Simulation summary

At the r2SCAN level, an In atom (with a share of the trapped electrons; neighbours O at 2.13, 2.14, 2.19 and 2.33 Å; nearest metal In at 2.92 Å; 2.01 Å from the defect) at an O vacancy (charge 0; the missing O was bonded to 4 In; nearest metals In at 1.4 Å, In at 2.0 Å, In at 2.4 Å, In at 2.5 Å and Zn at 3.3 Å) in a-InZnO (In:Zn = 1:1) (remark: a learned potential made the glass) shows a gain of s electrons in the atom's sphere (relative to the same atom without the defect) of 0.07.
According to PBEsol, orthorhombic Ta3B4 (Immm, #71) (remark: not checked against measurements) has a squared Drude plasma energy (along a) of 43.5 eV², a squared Drude plasma energy (along b) of 35.5 eV² and a squared Drude plasma energy (along c) of 31.9 eV².
At the harmonic transition-state theory on optB88-vdW//rev-vdW-DF2 level, the surface dissociation step RuCl3* + * → RuCl2* + Cl* on Al/Ru-terminated RuAl(110) (remark: the same calculation in rev-vdW-DF2 missed its lab check on barriers) shows a log10 of the forward rate constant in s⁻¹ (200 °C) of 11.6, a log10 of the forward rate constant in s⁻¹ (300 °C) of 11.8, a log10 of the forward rate constant in s⁻¹ (400 °C) of 11.9 and a log10 of the backward rate constant in s⁻¹ (300 °C, per site at unit coverages) of 7.5.
According to HSE06, Rh substituting for Zn (Rh_Zn) in wurtzite ZnO (charge +2, spin 1/2, about Cs symmetry, nucleus: Zn with 4 O at 1.94 to 2.00 Å, 3.4 Å from the atom with the most spin, mean of 2 alike) (remark: the isotropic part lacks core polarization) has an isotropic ⁶⁷Zn hyperfine coupling a of 3.03 MHz and an axial ⁶⁷Zn hyperfine coupling b (A∥ = a + 2b) of 1.35 MHz.
At the level of a mean-field microkinetic model on RPBE//rev-vdW-DF2 (worse than guessing on published processes), thermal ALD of Ni on Ni(111) from Ni(tmeda)Cl2, then chd (doses: 10 Pa for 2 s then 100 Pa for 10 s, with 5 s purges, chd: 1,3-cyclohexadiene, tmeda: tetramethylethylenediamine) (remark: this model missed its lab check; the model has no sink for the precursor's carbon, so any that stays limits growth; the precursor may be bound too weakly, as this method favours another spin; no growth of Ni, with solid C favoured; that may be false, as this functional puts deposition too far uphill) shows a net Ni growth per cycle (100 °C) of 0.00 atoms/nm² and a net Ni growth per cycle (200 °C) of 0.00 atoms/nm².
At the B3LYP-D4/C-PCM level, the second intermediate in the aqueous cleavage of the Si-Si bond of SiH(SiH3)2-SiH3 (a cluster model of silicon) by HF2⁻ (2 further explicit waters, etchant at 1 mol/L, associative path; at this point: with the bond broken and a new group on the center) shows a Si-Si distance (bond to the leaving group) of 3.687 Å, a Si-F distance (new bond) of 1.681 Å and an angle between the new bond and the bond to the leaving group of 170 degrees.
According to HSE06, Tc substituting for Si (Tc_Si) in low quartz (SiO2) (charge +1, spin 1, about C2 symmetry, nucleus: O with 1 Si at 1.66 Å and 1 Tc at 1.80 Å, 1.8 Å from the atom with the most spin, mean of 2 alike) has an isotropic ¹⁷O hyperfine coupling a of -6.27 MHz, an axial ¹⁷O hyperfine coupling b (A∥ = a + 2b) of 6.32 MHz, a quadrupole coupling eQVzz/h of ¹⁷O of -5.12 MHz, a field-gradient asymmetry η of 0.38, a net spin on the atom (in its Voronoi cell) of 0.133 electrons and a net s spin on the atom (in its PAW sphere) of 0.002 electrons.
At the r2SCAN ΔSCF on HSE06 geometries level, an added F atom (bonded to 1 Si at 1.59 Å; 0.8 Å into the amorphous SiO2 from the Si/SiO2 interface at the channel's upper face) at a Si dangling bond (backed by two Si and one O) with added F (charge 0; 0.2 Å into the amorphous SiO2 from the Si/SiO2 interface at the channel's upper face) in a stack of HfO2/nitrided SiO2 bilayer on a (001)-oriented silicon substrate (remark: atoms' shifts narrowly missed their lab check; one small model of the interface) shows a core-level F 1s binding energy (from the valence band maximum of Si, calibrated to one measured line) of 685.49 eV.
According to r2SCAN on r2SCAN+rVV10 geometries, an O atom (bonded to C, and to 2 Co of the surface) of intact adsorbed tricarbonyl(1,3-cyclohexadiene)ruthenium on adsorbate-free Co(0001) (coverage 1.19 × 10¹⁴ cm⁻²) has a Bader charge of O (ground state) of -1.18 e, a Bader charge of O (with the core hole, counting its charge) of -0.79 e and an adsorbate's gain of Bader electrons with the core hole (which overstates the charge transfer) of 0.85.
According to optB88-vdW//rev-vdW-DF2, the reaction Rh(EtCp)(cod)* → Rh(EtCp)* + cod* on Rh(211) (cod: 1,5-cyclooctadiene) (remark: this method puts whole depositions too far uphill; an adsorbate's ring lies on the surface, and has nearly left its metal) has a reaction energy (each species adsorbed separately) of -1.68 eV.
According to HSE06 on r2SCAN geometries, an O atom (bonded to 2 Ga and 1 Zn at 1.87 to 1.96 Å) in a-GaZnO (Ga:Zn = 5:1) (defect-free, melt-quenched sample 5) (remark: such values missed their lab check; a learned potential made the glass; the sign means little, as η is near 1) has a quadrupole coupling C_Q of ¹⁷O of -3.81 MHz.
At the LAK ΔSCF on r2SCAN geometries level, a random atom in amorphous In-Ga oxide (In:Ga = 1:5) (defect-free) (remark: not checked against measurements; a learned potential made the glass) shows a core-level In 3d binding-energy shift (relative to its element's mean in the defect-free film, mean over 16 sites) of -0.01 eV, a core-level In 3d binding-energy shift (relative to its element's mean in the defect-free film, lowest of 16 sites) of -0.51 eV, a core-level In 3d binding-energy shift (relative to its element's mean in the defect-free film, highest of 16 sites) of 0.39 eV, a scatter (1σ) of the core-level In 3d binding-energy shift (over 16 sites) of 0.26 eV, a core-level In 3d binding-energy shift (relative to its element's mean in the defect-free film, mean over the 5 sites where it's bonded to 5 O) of 0.13 eV and a core-level In 3d binding-energy shift (relative to its element's mean in the defect-free film, mean over the 11 sites where it's bonded to 6 O) of -0.07 eV.
At the HSE06 on r2SCAN geometries level, an O atom (bonded to 1 In and 3 Ga; 2.87 Å from the defect) at an O vacancy (charge 0; the missing O was bonded to 1 In and 2 Ga; nearest metals Ga at 1.7 Å, Ga at 2.0 Å, In at 2.4 Å, In at 2.9 Å and Ga at 3.7 Å) in amorphous In-Ga oxide (In:Ga = 2:1) (remark: such values missed their lab check; a learned potential made the glass; it may ionize in a larger cell) shows a quadrupole coupling C_Q of ¹⁷O of 2.23 MHz.
According to RPBE on r2SCAN geometries, Be on W's site in amorphous W2C (mean over sites) (remark: not checked against measurements; a learned potential made the glass) has a substitution energy (against bulk Be and bulk W) of 0.06 eV.
According to transition-state theory with Eckart tunneling on PW6B95-D3(BJ)//ωB97X-D3(BJ), the bimolecular gas-phase insertion step SiHCl + RhH(CO)4 → Rh(SiH2Cl)(CO)4 (remark: the same calculation in ωB97M-V missed its lab check on rates; may be far slower at low pressure) has a log10 of the rate constant in cm³ molecule⁻¹ s⁻¹ (100 °C, high-pressure limit) of -10.6, a log10 of the rate constant in cm³ molecule⁻¹ s⁻¹ (200 °C, high-pressure limit) of -11.3, a log10 of the rate constant in cm³ molecule⁻¹ s⁻¹ (300 °C, high-pressure limit) of -11.8 and a log10 of the rate constant in cm³ molecule⁻¹ s⁻¹ (400 °C, high-pressure limit) of -12.1.
According to rev-vdW-DF2, SiH2CH3 adsorbed on the Si-terminated (111) face of CoSi2 after preadsorption of 5.4 CH3 species per nm² (surface cell area 1.12 nm²) (remark: this method missed its lab check on clean surfaces; the surface itself rearranges) has a formation energy (against CH4(g), SiH4(g) and H2(g)) of -0.53 eV and a change in adsorption energy from the clean surface (positive if weaker) of 0.10 eV.
At the r2SCAN-D4//ωB97X-D3(BJ) level, the gas-phase dissociation MnCp(C2Me2)(CO) → MnCp(C2Me2) + CO (C2Me2: 2-butyne) (remark: not checked against measurements; a ground state's spin is unsure) shows a bond dissociation energy at 0 K of 1.02 eV.
At the rev-vdW-DF2//r2SCAN+rVV10 level, the ligand transfer F* + SOCl2 → Cl* + SOFCl, which hands Cl to a top Zr atom (originally bonded to 6 F) on (100) face of β-ZrF4 (1.54 nm² surface cell) (remark: r2SCAN+rVV10 missed its lab check on barriers; a higher saddle may lie on the way; a lower path may exist) shows an activation barrier (from the adsorbed state) of 1.00 eV, a transition-state energy (relative to the separated reactants) of 0.23 eV, a reverse barrier (from the adsorbed products) of 0.22 eV and an overall barrier (largest rise from any state to a later one, desorption included) of 1.06 eV.
According to optB88-vdW//rev-vdW-DF2, H elimination from adsorbed Ru(dmpd)2, Ru(dmpd)2* → Ru(CH3C(CH)CHC(CH2)CH3)(dmpd)* + H*, on Ru(0001) at a CO precoverage of 7.5 nm⁻² (1.59 nm² cell, dmpd: 2,4-dimethylpentadienyl) (remark: the same calculation in rev-vdW-DF2 missed its lab check on clean surfaces' barriers) has an activation barrier from the adsorbed reactant of 0.90 eV and an energy of the transition state less that on the clean surface, both relative to the gas of 0.62 eV.
At the ωB97M-V/SMD//B3LYP-D4 level, the rupture of the Si–N linkage of the SiF2-NH moiety in a ring-shaped silicon nitride model cluster, SiF2NH(SiH2NH)3, by the HF2⁻ ion in water (3 added explicit waters, c(etchant) = 1 mol/L, along the associative path) (remark: this method missed its lab check) shows a Gibbs energy of the reactant complex relative to the separated reactants (25 °C) of 18.9 kJ/mol, a Gibbs energy of the first transition state relative to the separated reactants (Si-F forms, 25 °C) of 28.4 kJ/mol, a Gibbs energy of the first intermediate relative to the separated reactants (adduct, 25 °C) of 2.8 kJ/mol, a Gibbs energy of the second transition state relative to the separated reactants (2 H transfers, 25 °C) of 23.9 kJ/mol, a Gibbs energy of the second intermediate relative to the separated reactants (adduct, 25 °C) of -3.2 kJ/mol and a Gibbs energy of the third intermediate relative to the separated reactants (adduct, 25 °C) of -1.9 kJ/mol.
At the r2SCAN on HSE06 geometries level, the N-Li pair (N_O–Li_Mg) in periclase (MgO) (charge 0, spin 1, about C2v symmetry, nucleus: O with 6 Mg at 2.09 to 2.13 Å, 2.96 Å from the atom with the most spin, mean of 4 alike) shows a net spin on the atom (in its Voronoi cell) of 0.033 electrons.
According to r2SCAN, interstitial O near the interface of amorphous HfO2 on amorphous In2O3 (6.8 Å into the amorphous In2O3 from interface 1, bonded to 1 In + 2 O at charge +2, bonded to 4 In at charge -2) (remark: one site in one model; one charge is only metastable; the glass itself may hold the carrier; includes a wider rearrangement of the stack; the defect moves or rebonds away from this site; not converged with the cell's size; its depth differs with its charge; the same calculation in HSE06 missed its lab check) has a transition level above valence band of amorphous In2O3 (0/-1) of 1.85 eV.
According to r2SCAN, an O atom (bonded to 4 In; 3.71 Å from the defect) at interstitial H (charge -1; as a hydroxyl; nearest metals In at 2.6 Å, In at 2.7 Å, In at 2.7 Å, In at 2.9 Å and In at 2.9 Å) in amorphous In2O3 (remark: such values missed their lab check; a learned potential made the glass; metals trap two of the electrons, and in HSE06 such forms are almost never as stable as charge +1; includes a lasting rearrangement of the glass) has a quadrupole coupling C_Q of ¹⁷O of -1.48 MHz and a field-gradient asymmetry η of 0.49.
According to HSE06 on r2SCAN geometries, a Zn atom (bonded to 4 O at 1.88 to 2.09 Å) in a-GaZnO (Ga:Zn = 2:1) (defect-free, melt-quenched sample 8) (remark: such values missed their lab check; a learned potential made the glass) has a quadrupole coupling C_Q of ⁶⁷Zn of 23.0 MHz.
At the RPBE//rev-vdW-DF2 level, the reaction H2* → 2 H* on Si-terminated MnP-type RhSi(011) (axes b < a < c) precovered with 8.8 Cl per nm² (1.58 nm² cell) (remark: not checked against measurements) shows a reaction energy (each species adsorbed separately) of -0.48 eV.
At the r2SCAN + Kubo-Greenwood on PBEsol geometries level, randomly placed interstitial O atoms in VSi2 (P6222) (3.2 per 100 lattice sites, begun with parallel moments, atoms at rest, averaged over directions, two spin channels in parallel) (remark: not checked against measurements; spin mixing could raise it; the host has few or slow carriers, so it may be off severalfold; the interstitials may not be on their most stable site; another site could change it twofold or more; this functional tends to overestimate metals' moments) shows a residual resistivity of 153 μΩ cm and a residual resistivity per defect concentration of 48 μΩ cm per % of sites.
At the r2SCAN on HSE06 geometries level, a Ta interstitial (Ta_i) in zinc-blende GaAs (charge +1, spin 1, about C3v symmetry, nucleus: Ga with 4 As at 2.44 to 2.48 Å, 4.75 Å from the atom with the most spin, mean of 3 alike) shows a net spin on the atom (in its Voronoi cell) of 0.006 electrons.
At the RPBE on r2SCAN geometries level, vacancy-assisted Ge migration in hexagonal VN (P-6m2, #187) (N-site substitutional–vacancy pair, vacancy also on the N site) (remark: not checked against measurements; a structure wasn't relaxed in its final electronic state; activation energies built on it missed their lab check) shows a migration barrier (within the (001) plane) of 3.42 eV, a upper bound on the migration barrier (in all three dimensions) of 4.22 eV and a top of the highest hop in which the guest moves (above the lowest guest-vacancy pair) of 2.23 eV.
At the r2SCAN with a full core hole level, an O atom (neighbours Ga at 1.86 Å (which has 4 O), Ga at 1.90 Å (5 O), Ga at 2.02 Å (6 O)) in am-Ga2O3 (defect-free, melt-quenched sample 8, broadened by 1 eV, energy scale aligned to the experimental peak of ZnO) (remark: such values missed their lab check; a learned potential made the glass) shows an onset of the O K-edge absorption (where the cross-section reaches 0.25 Mb) of 532.84 eV, a centroid of the O K-edge absorption (over 528 to 548 eV) of 538.60 eV, a peak energy of the O K-edge absorption (1st of 3 peaks) of 535.1 eV, a peak energy of the O K-edge absorption (2nd of 3 peaks) of 538.1 eV and a peak energy of the O K-edge absorption (3rd of 3 peaks) of 545.3 eV.
According to HSE06 on r2SCAN geometries, a Ga atom (bonded to 4 O; 3.21 Å from the defect) at interstitial H (charge -1; as a hydroxyl; nearest metals Zn at 2.4 Å, Ga at 2.5 Å, In at 2.6 Å, Zn at 2.7 Å and Zn at 2.7 Å) in amorphous 1:4:1 indium-gallium-zinc oxide (remark: such values missed their lab check; a learned potential made the glass; it may ionize in a larger cell; metals trap two of the electrons, and in HSE06 such forms are almost never as stable as charge +1; the sign means little, as η is near 1) has a quadrupole coupling C_Q of ⁷¹Ga of 13.7 MHz.
According to PBEsol on rescaled r2SCAN geometries, B bound to the Nb vacancy in hexagonal NbSi2 (P6_222, #180) (B neighboring 4 Si, incl. Nb vacancy formation, μ_B from B2H6 with H2 as product, μ_Nb from pure Nb) (remark: not checked against measurements) has a solution energy (without zero-point energy) of 4.43 eV and a solution energy (with zero-point energy from r2SCAN) of 4.11 eV.
At the r2SCAN level, H_i in a-In-Hf-Zn-O (In:Hf:Zn = 3:1:2) (q = 0, H bound to Zn (1.76 Å), Hf (2.34 Å) and Hf (2.37 Å), with its nearest O at 2.04 Å) (remark: a learned potential made the glass) shows a Bader charge of H of -0.21 e.